cadmium polonide [F-43m], neutral antisite polonium on the cadmium sublattice, calculated in a cell of 32 atoms by r2SCAN meta-GGA -> average displacement of first-nearest-neighbor atoms away from the defect site 0.261 Å, max. displacement of host atoms 0.261 Å
In$_{4}$La$_{3}$Mg$_{2}$ [C2/m], neutral lanthanum vacancy defect (site 2 of 2), calculated in a cell of 36 atoms by r2SCAN meta-GGA -> average displacement of first-nearest-neighbor atoms away from the defect site -0.144 Å, max. displacement of host atoms 0.913 Å
Ni$_{2}$VZn [P4/mmm], neutral nickel vacancy defect, calculated in a cell of 32 atoms by r2SCAN meta-GGA -> average displacement of first-nearest-neighbor atoms away from the defect site -0.017 Å, max. displacement of host atoms 0.047 Å
lutetium pyrogermanate [C2/m], neutral germanium vacancy defect, calculated in a cell of 33 atoms by r2SCAN meta-GGA -> average displacement of first-nearest-neighbor atoms away from the defect site 0.143 Å, max. displacement of host atoms 0.453 Å
CdIn$_{4}$O$_{8}$Zn [R3m], neutral zinc vacancy defect, calculated in a cell of 56 atoms by r2SCAN meta-GGA -> average displacement of first-nearest-neighbor atoms away from the defect site 0.358 Å, max. displacement of host atoms 0.397 Å
Al$_{4}$CuRu [I4/mmm], neutral aluminum vacancy defect, calculated in a cell of 24 atoms by r2SCAN meta-GGA -> average displacement of first-nearest-neighbor atoms away from the defect site -0.054 Å, max. displacement of host atoms 0.143 Å
Ge$_{2}$Si$_{3}$Sn$_{2}$ [Cm], neutral tin vacancy defect (next to 3 Ge and 1 Sn), calculated in a cell of 42 atoms by r2SCAN meta-GGA -> average displacement of first-nearest-neighbor atoms away from the defect site -0.565 Å, max. displacement of host atoms 0.616 Å
ordered MoS$_{1.75}$Te$_{0.25}$ [Cm], neutral sulfur vacancy defect (site 4 of 7), calculated in a cell of 24 atoms by r2SCAN+D3(BJ) -> average displacement of first-nearest-neighbor atoms away from the defect site -0.026 Å, max. displacement of host atoms 0.039 Å
NpAsS [P4/nmm], neutral S-on-As antisite, 24-atom cell by DFT (PBEsol) -> average displacement of first-nearest-neighbor atoms away from the defect site -0.001 Å, max. displacement of host atoms 0.045 Å
Y2Pd5Si2 [P4/mmm], neutral Si vacancy, 36-atom cell by r2SCAN meta-GGA -> average displacement of first-nearest-neighbor atoms away from the defect site -0.063 Å, max. displacement of host atoms 0.088 Å
AuGeP2 [I-42d], neutral Ge-on-P antisite, 32-atom cell by r2SCAN meta-GGA -> average displacement of first-nearest-neighbor atoms away from the defect site 0.138 Å, max. displacement of host atoms 0.263 Å
Cd$_{2}$MgSe$_{4}$Zn [P-42m], neutral antisite magnesium on the zinc sublattice, calculated in a cell of 32 atoms by HSE06 hybrid DFT -> average displacement of first-nearest-neighbor atoms away from the defect site 0.082 Å, max. displacement of host atoms 0.083 Å
Cu$_{2}$Pt$_{3}$ [R-3m], neutral antisite platinum on the copper sublattice, calculated in a cell of 35 atoms by r2SCAN meta-GGA -> average displacement of first-nearest-neighbor atoms away from the defect site 0.032 Å, max. displacement of host atoms 0.068 Å
AsF$_{6}$H$_{2}$LiO [Imma], neutral fluorine vacancy defect (site 1 of 2), calculated in a cell of 44 atoms by r2SCAN meta-GGA -> average displacement of first-nearest-neighbor atoms away from the defect site -0.009 Å, max. displacement of host atoms 0.120 Å
MgS$_{2}$Te$_{2}$Zn$_{3}$ [Pm], neutral zinc vacancy defect (site 2 of 3), calculated in a cell of 32 atoms by r2SCAN meta-GGA -> average displacement of first-nearest-neighbor atoms away from the defect site 0.056 Å, max. displacement of host atoms 0.168 Å
Ta2TiC3 [P-3m1], neutral Ti-on-Ta antisite (site 1 of 2), 48-atom cell by r2SCAN meta-GGA -> average displacement of first-nearest-neighbor atoms away from the defect site -0.015 Å, max. displacement of host atoms 0.019 Å